Simulation summary

GGA-PBEsol run on MgMnCoPt intermetallic (F-43m, No. 216) finished: volume = 13.3 Å³/atom
r²SCAN+D3(BJ)-ATM run on Rh3Cu2Ag2 (I4mm) finished: net moment = 0.05 μB/atom
HSE run on LiMgBN2 (I-4m2, No. 119) finished: elastic Debye temperature = 560.2 K
GGA-PBEsol run on Ni3O (nickel oxide) (P6_322, No. 182) finished: density = 8.034 g/cm³, mean distance to the nearest neighbour = 1.930 Å, lattice constant a = 4.685 Å, lattice constant c = 4.177 Å, mean distance from the O site to its 6 nearest neighbours = 1.930 Å
PET-MAD-S 1.6 (machine-learned potential) run on HfTa2AlC4 (P-1) finished: volume = 11.1 Å³/atom
TPSS run on MnFePtNi (Pmmm) finished: calculated band gap = 0.00 eV
GGA-PBEsol run on R-niobium pentoxide, biaxially strained by +1.5% in the (100) plane, cell otherwise fixed finished: mean electron mass = 0.67 m_e; vs experimental value: Nb2O5 (α): electron mass = 4 m_e (oxygen-deficient, n-type, Seebeck effect)
r²SCAN+rVV10 run on C14H6Mn2O6 (P-1), at 1.5 GPa (remark: doubtful) finished: mean electron mass = 5.65 m_e
PET-OMat-S+D3(BJ) (machine-learned potential) run on In2GaTeSe2 (Cm, No. 8) finished: bulk modulus = 27 GPa
SevenNet-0 (machine-learned potential) run on Cr7Al (I4/mmm) (remark: without LO-TO splitting) finished: top optical phonon = 347 cm-1
r²SCAN-L run on C15 NbCo2 (Fd-3m), -2.4% uniaxial strain along [111] finished: calculated band gap = 0.00 eV; vs experimental value: unstrained NbCo2 (MgCu2 type, Fd-3m): band gap = 0 eV (a metal, no gap)
HSE06@PBE run on SnGeO4 (Cmmm, No. 65) finished: calculated smallest direct gap = 2.856 eV
SCAN run on Sr3Al3Ge2TaO14 (P321, No. 150), constrained to the Sr3Ga3Ge2TaO14 lattice finished: mean electron mass = 0.46 m_e
r²SCAN run on Mn3Pt5 (P2/m), +1% biaxial strain in the (001) plane, other dimensions held finished: net moment = 0.00 μB/atom
PET-OMat-S+D3(BJ) (machine-learned potential) run on C8H6F3NO (P-1, No. 2), P = 4.5 GPa finished: lowest optical phonon at the zone centre (negative if imaginary) = 64.78 cm⁻¹
r²SCAN+rVV10 run on PtVMoS6 (platinum vanadium molybdenum sulfide) (Cm, No. 8) finished: lattice constant a = 12.36 Å, lattice constant b = 3.323 Å, lattice constant c = 8.057 Å, density = 5.540 g/cm³, mean distance to the nearest neighbour = 2.355 Å, β of the conventional cell = 104.5 °
HSE run on VCr5 intermetallic (Cmmm, No. 65) finished: density of states within about 0.2 eV of the Fermi level = 0.417 states/eV per atom
HSE run on Sc2CoSiGe (C2/m, No. 12) finished: calculated band gap = 0.00 eV
B1WC run on C9Fe3O9Te2 (P-1, No. 2), P = 0.5 GPa finished: calculated smallest direct gap = 2.860 eV
vdW-DF-C09 run on Sr3MgFe2O9 (P-3m1) finished: largest spin moment on one atom = 2.164 μB
r²SCAN run on InB3NP3 (Pm, No. 6), P = 9 GPa finished: lattice constant a = 5.477 Å, lattice constant b = 2.624 Å, lattice constant c = 7.275 Å, density = 4.271 g/cm³, mean distance to the nearest neighbour = 1.852 Å, shortest distance from N to its first shell of neighbours = 1.479 Å
GGA-PBEsol run on TiVMn4 intermetallic (P-3m1, No. 164) finished: volume = 11.8 Å³/atom
LDA run on IrCo4Al5 intermetallic (P4/mmm, No. 123) finished: density of states within about 0.2 eV of the Fermi level = 0.435 states/eV per atom
r²SCAN run on Sr3HfTiMnO9 (P3m1, No. 156) finished: energy of formation = -3.29 eV/atom